We ran r2SCAN+rVV10 on orthorhombic K2OSe3U [Immm, #71] and found that its splitting of the top two valence bands is 0.62 eV.
We ran r2SCAN on Sr2TiSnO6 [C2/m] and found that its splitting of the top two valence bands is 0.04 eV.
We ran r2SCAN on monoclinic GeNaS2 [P2/m, #10] and found that its splitting of the top two valence bands is 0.02 eV.
When Li3WO4 [P-1] is calculated with r2SCAN+U, the splitting of the top two valence bands is 1.96 eV.
We ran r2SCAN on cubic Br3Li6N [Fm-3m, #225] and found that its splitting of the top two valence bands is 0.00 eV.
When monoclinic Li2Te3Th [C2/m, #12] is calculated with r2SCAN+rVV10, the splitting of the top two valence bands is 0.08 eV.
We ran r2SCAN on monoclinic BrLi5O6 [C2/m, #12] and found that its splitting of the top two valence bands is 0.06 eV.
When Nb4Ir5Sb5 [I-4] is calculated with r2SCAN, the splitting of the top two valence bands is 0.03 eV.
When K2TlRhCl8 [P2/m] is calculated with r2SCAN+rVV10, the splitting of the top two valence bands is 0.01 eV.
We ran r2SCAN on trigonal F6GeK2 [P-3m1, #164] and found that its splitting of the top two valence bands is 0.00 eV.
We ran r2SCAN on orthorhombic F8Mg2SrZn [Cmmm, #65] and found that its splitting of the top two valence bands is 0.01 eV.
When orthorhombic Rb2S3Zr [Cmcm, #63] is calculated with r2SCAN+rVV10, the splitting of the top two valence bands is 0.12 eV.
We ran r2SCAN on BaSrCu2Se2F2 [P4mm] and found that its splitting of the top two valence bands is 0.00 eV.
When monoclinic S [Cc, #9] is calculated with r2SCAN+rVV10, the splitting of the top two valence bands is 0.00 eV.
When orthorhombic Ag2Fr2Se4Zr [C222, #21] is calculated with r2SCAN+rVV10, the splitting of the top two valence bands is 0.09 eV.
We ran r2SCAN+rVV10 on cubic CsPbBr3 [Pm-3m] and found that its splitting of the top two valence bands is 1.73 eV.
When monoclinic C6H5ClN2O [P21/c, #14] is calculated with r2SCAN+rVV10, the splitting of the top two valence bands is 0.00 eV.
When monoclinic CH7N9 [P21/c, #14] is calculated with r2SCAN+rVV10, the splitting of the top two valence bands is 0.00 eV.
When tetragonal MgN2Ti [I41/amd, #141] is calculated with r2SCAN, the splitting of the top two valence bands is 0.00 eV.
When tetragonal HgLiRbTe2 [I-4m2, #119] is calculated with r2SCAN+rVV10, the splitting of the top two valence bands is 0.00 eV.
We ran r2SCAN on rhombohedral Cd4KP3 [R-3m, #166] and found that its splitting of the top two valence bands is 0.00 eV.
We ran r2SCAN on tetragonal Br2F2GeTl2 [I4/mmm, #139] and found that its splitting of the top two valence bands is 2.04 eV.
When ZnGaAlTe4 [I-4] is calculated with r2SCAN+rVV10, the splitting of the top two valence bands is 0.00 eV.
We ran r2SCAN on hexagonal H3O19SV3Zn7 [P63mc, #186] and found that its splitting of the top two valence bands is 0.03 eV.